Computed values

r²SCAN+rVV10 gives benzene adsorbed on TiN(111), with a full layer of O in the places of the next N, and H on one O in three (intact molecule, surface coverage 1.08 nm^-2) (remark: an idealized termination) a net Bader charge of the adsorbate of 0.03 e and an adsorption-induced work function change of 0.01 eV.
r²SCAN+rVV10 gives WF6 precursor or reactant on an unpassivated monoclinic ZrO2(-111) surface (intact molecule, surface coverage 0.75 nm^-2) (remark: at best metastable, as a reacted form is lower in r2SCAN+rVV10) a net Bader charge of the adsorbate of -0.41 e and a vacuum energy level shift on adsorption of 0.55 eV.